First-principles data

## zb-AlN:Y with Y on 25% of cation sites, stress-free, one quasi-random Al36Y12N48 cell
GGA-PBEsol results
remark: not checked against measurements
energy difference from the wurtzite phase, E − E_wurtzite: 110.2 meV per formula unit

## h-GaN (layers fixed flat) with 41.7% Sc on the cation sublattice in fully substituted c-axis columns, stress-free, Ga28Sc20N48 cell
GGA-PBEsol results
remark: not checked against measurements
energy difference from the wurtzite phase, E − E_wurtzite: 127.7 meV per formula unit

## layered hexagonal Al0.67Sc0.33N held planar, containing substitutional oxygen on 6.25% of anion sites compensated by vacancies on 2.08% of cation sites, stress-free, one quasi-random Al31Sc16N45O3 cell
GGA-PBEsol results
remark: not checked against measurements
energy difference from the wurtzite phase, E − E_wurtzite: 52.4 meV per formula unit

## B-substituted Al0.75Sc0.25N in the rocksalt structure (B cation-site fraction 4.17%), stress-free, one quasi-random Al34Sc12B2N48 cell
DFT-LDA results
remark: the same calculation in r2SCAN+rVV10 missed its lab check
energy difference from the wurtzite phase, E − E_wurtzite: 75.7 meV per formula unit

## AlN:Gd (16.7 cat%), layered hexagonal structure with the layers fixed flat, stress-free, one quasi-random Al40Gd8N48 cell
GGA-PBEsol results
remark: not checked against measurements
energy difference from the wurtzite phase, E − E_wurtzite: 217.8 meV per formula unit

## GaN in the rock-salt (B1) structure with O replacing 6.25% of the anions and 2.08% of the cation sites left vacant for charge compensation, stress-free, Ga47N45O3 cell
r2SCAN meta-GGA results
remark: the same calculation in r2SCAN+rVV10 missed its lab check
energy difference from the wurtzite phase, E − E_wurtzite: 884.8 meV per formula unit

## layered hexagonal (held flat) AlN with Mg on 4.17% of the cation sites and O on 4.17% of the anion sites, stress-free, one quasi-random Al46Mg2N46O2 cell
DFT-LDA results
remark: not checked against measurements
energy difference from the wurtzite phase, E − E_wurtzite: 158.8 meV per formula unit

## h-AlN (layers fixed flat) with 16.7% Sc on the cation sublattice in fully substituted c-axis columns, stress-free, Al40Sc8N48 cell
GGA-PBEsol results
remark: not checked against measurements
energy difference from the wurtzite phase, E − E_wurtzite: 126.2 meV per formula unit

## Zn0.67Mg0.33O:Sr (8.33 cat%), layered hexagonal structure with the layers fixed flat, stress-free, one quasi-random Zn28Mg16Sr4O48 cell
HSE06 on r²SCAN+rVV10 geometries results
remark: not checked against measurements
energy difference from the wurtzite phase, E − E_wurtzite: 84.8 meV per formula unit

## (Mg, Ta)-codoped AlN in the rocksalt structure (25% and 12.5% of cation sites, respectively), stress-free, one quasi-random Al30Mg12Ta6N48 cell
DFT-LDA results
remark: the same calculation in r2SCAN+rVV10 missed its lab check
energy difference from the wurtzite phase, E − E_wurtzite: 8.8 meV per formula unit

## rock salt AlN with Gd on 8.33% of the cation sites, stress-free, one quasi-random Al44Gd4N48 cell
DFT-LDA results
remark: the same calculation in r2SCAN+rVV10 missed its lab check
energy difference from the wurtzite phase, E − E_wurtzite: 267.4 meV per formula unit

## (Mg, Nb)-codoped GaN in the rocksalt structure (25% and 12.5% of cation sites, respectively), stress-free, one quasi-random Ga30Mg12Nb6N48 cell
r2SCAN meta-GGA results
remark: the same calculation in r2SCAN+rVV10 missed its lab check
energy difference from the wurtzite phase, E − E_wurtzite: 439.8 meV per formula unit

## zinc blende Al0.75Sc0.25N with Zr on 12.5% of the cation sites and compensating vacancies on 4.17% of the cation sites, stress-free, one quasi-random Al28Sc12Zr6N48 cell
r2SCAN meta-GGA results
remark: not checked against measurements
energy difference from the wurtzite phase, E − E_wurtzite: 155.4 meV per formula unit

## layered hexagonal (held flat) AlN with Sc on 41.7% of the cation sites, with the dopants filling adjacent basal planes in turn, stress-free, Al28Sc20N48 cell
GGA-PBEsol results
remark: not checked against measurements
energy difference from the wurtzite phase, E − E_wurtzite: -18.7 meV per formula unit

## Al0.75Sc0.25N:Lu (12.5 cat%), layered hexagonal structure with the layers fixed flat, stress-free, one quasi-random Al30Sc12Lu6N48 cell
GGA-PBEsol results
remark: not checked against measurements
energy difference from the wurtzite phase, E − E_wurtzite: 60.0 meV per formula unit

## GaN:Y (33.3 cat%), layered hexagonal structure with the layers fixed flat, stress-free, one quasi-random Ga32Y16N48 cell
DFT-LDA results
remark: not checked against measurements
energy difference from the wurtzite phase, E − E_wurtzite: 233.5 meV per formula unit

## AlN with dual cation substitution by Ca (12.5%) and Hf (12.5%) in the layered-hexagonal (h-BN-type) phase, layers held planar, stress-free, one quasi-random Al36Ca6Hf6N48 cell
r²SCAN+rVV10 results
remark: not checked against measurements
energy difference from the wurtzite phase, E − E_wurtzite: 164.3 meV per formula unit

## rock salt ZnO with uncompensated vacancies on 4.17% of the O sites, stress-free, Zn48O46 cell
DFT-LDA results
remark: the same calculation in r2SCAN+rVV10 missed its lab check
energy difference from the wurtzite phase, E − E_wurtzite: 239.6 meV per formula unit

## zb-GaN:Ca,Zr with Ca on 12.5% and Zr on 12.5% of cation sites, stress-free, one quasi-random Ga36Ca6Zr6N48 cell
r²SCAN+rVV10 results
remark: not checked against measurements; sensitive to the k-mesh or electronic state
energy difference from the wurtzite phase, E − E_wurtzite: 40.3 meV per formula unit

## zb-AlN:Er with Er on 41.7% of cation sites, stress-free, one quasi-random Al28Er20N48 cell
r2SCAN meta-GGA results
remark: not checked against measurements
energy difference from the wurtzite phase, E − E_wurtzite: 99.7 meV per formula unit

## AlN with dual cation substitution by Ca (16.7%) and Hf (16.7%) in the layered-hexagonal (h-BN-type) phase, layers held planar, stress-free, one quasi-random Al32Ca8Hf8N48 cell
r2SCAN meta-GGA results
remark: not checked against measurements
energy difference from the wurtzite phase, E − E_wurtzite: 169.4 meV per formula unit

## zb-AlN:Mg,Hf with Mg on 8.33% and Hf on 8.33% of cation sites, stress-free, one quasi-random Al40Mg4Hf4N48 cell
r²SCAN+rVV10 results
remark: not checked against measurements
energy difference from the wurtzite phase, E − E_wurtzite: 54.0 meV per formula unit

## (Be, Si)-codoped AlN in the rocksalt structure (12.5% and 12.5% of cation sites, respectively), stress-free, one quasi-random Al36Be6Si6N48 cell
DFT-LDA results
remark: the same calculation in r2SCAN+rVV10 missed its lab check
energy difference from the wurtzite phase, E − E_wurtzite: 294.9 meV per formula unit

## zb-GaN:Mg,Ti with Mg on 25% and Ti on 25% of cation sites, stress-free, one quasi-random Ga24Mg12Ti12N48 cell
r2SCAN meta-GGA results
remark: not checked against measurements
energy difference from the wurtzite phase, E − E_wurtzite: 52.6 meV per formula unit

## (Zn, Ti)-codoped AlN in the rocksalt structure (8.33% and 8.33% of cation sites, respectively), stress-free, one quasi-random Al40Zn4Ti4N48 cell
DFT-LDA results
remark: the same calculation in r2SCAN+rVV10 missed its lab check
energy difference from the wurtzite phase, E − E_wurtzite: 171.0 meV per formula unit

## zb-GaN:Li,Zr with Li on 2.08% and Zr on 4.17% of cation sites, stress-free, one quasi-random Ga45Zr2LiN48 cell
r²SCAN+rVV10 results
remark: not checked against measurements
energy difference from the wurtzite phase, E − E_wurtzite: 25.0 meV per formula unit

## beryllium-substituted bulk GaN in the graphite-like hexagonal phase (sheets held planar, 6.25% of cations substituted, compensated by removing 2.08% of the nitrogen), stress-free, one quasi-random Ga45Be3N47 cell
GGA-PBEsol results
remark: not checked against measurements
energy difference from the wurtzite phase, E − E_wurtzite: 425.1 meV per formula unit

## zb-GaN:Lu with Lu on 16.7% of cation sites, stress-free, one quasi-random Ga40Lu8N48 cell
HSE06 on r²SCAN+rVV10 geometries results
remark: not checked against measurements
energy difference from the wurtzite phase, E − E_wurtzite: 46.3 meV per formula unit

## zinc blende Al0.67Sc0.33N with Ca on 12.5% of the cation sites and compensating vacancies on 4.17% of the N sites, stress-free, one quasi-random Al26Sc16Ca6N46 cell
r²SCAN+rVV10 results
remark: not checked against measurements
energy difference from the wurtzite phase, E − E_wurtzite: 155.2 meV per formula unit

## zinc blende AlN with Y on 16.7% of the cation sites, stress-free, one quasi-random Al40Y8N48 cell
r²SCAN+rVV10 results
remark: not checked against measurements
energy difference from the wurtzite phase, E − E_wurtzite: 81.9 meV per formula unit

## Gd-substituted Al0.83Sc0.17N in the rocksalt structure (Gd cation-site fraction 2.08%), stress-free, one quasi-random Al39Sc8GdN48 cell
r²SCAN+rVV10 results
remark: this method missed its lab check
energy difference from the wurtzite phase, E − E_wurtzite: 238.0 meV per formula unit

## zb-ZnO:Mg with Mg on 41.7% of cation sites, stress-free, one quasi-random Zn28Mg20O48 cell
GGA-PBEsol results
remark: not checked against measurements
energy difference from the wurtzite phase, E − E_wurtzite: 27.8 meV per formula unit